{"compound": "LaPd2Sn2", "space_group": "C2/m", "method": "GAM", "remark": "doubtful: it relaxed to a cell whose proportions differ from the given one's by over 8%", "density of states within about 0.2 eV of the Fermi level [states/eV per atom]": 0.719}
{"compound": "HfPd6In", "space_group": "P4/mmm, tetragonal", "method": "rMS-RPBEl", "density of states within about 0.2 eV of the Fermi level [states/eV per atom]": 0.427}
{"compound": "HfTiMoNi", "space_group": "P4mm", "system": "on the lattice of HfTiMoPd", "method": "PBEsol", "density of states within about 0.2 eV of the Fermi level [states/eV per atom]": 0.893, "mean Fermi velocity [10⁵ m/s]": 3.172, "Drude plasma energy (mean over directions) [eV]": 4.332, "Drude plasma energy (in the basal plane) [eV]": 4.586, "Drude plasma energy (along c) [eV]": 3.772, "resistivity times mean free path, ρλ (mean over directions) [10⁻¹⁶ Ω m²]": 10.63}
{"compound": "In5Ge", "space_group": "Cmmm, orthorhombic", "method": "r²SCAN+SOC", "density of states within about 0.2 eV of the Fermi level [states/eV per atom]": 0.455}
{"compound": "LaNi2Ge2", "space_group": "I4/mmm, tetragonal", "method": "r²SCAN+rVV10+SOC", "density of states within about 0.2 eV of the Fermi level [states/eV per atom]": 0.772}
{"compound": "FePbF6", "space_group": "Fm-3m, cubic", "method": "MS-PBEl", "density of states within about 0.2 eV of the Fermi level [states/eV per atom]": 0.109, "spin polarisation near the Fermi level [%]": -43.48, "largest spin moment on one atom [μB]": 4.008}
{"compound": "Zr2V3Al", "space_group": "R-3m, rhombohedral", "method": "LDA+SOC", "density of states within about 0.2 eV of the Fermi level [states/eV per atom]": 1.754}
{"compound": "Y2Ni2CSi2", "space_group": "C2/m, monoclinic", "system": "at 1.5 GPa", "method": "optB88-vdW", "density of states within about 0.2 eV of the Fermi level [states/eV per atom]": 0.648}